* gas-phase reaction ZrF(OH)3 → Zr(OH)3 + F: PBE0-D3(BJ) initial-state Zr-F bond length for the ligand that is lost 1.917 angstrom, total Mayer-Wiberg bond order to the leaving ligand 0.78, compliance-based force constant of the bond that breaks 363 N/m, total Bader charge of the departing ligand in the reactant complex -0.73 e, electronic dissociation energy to unrelaxed fragments 659 kJ/mol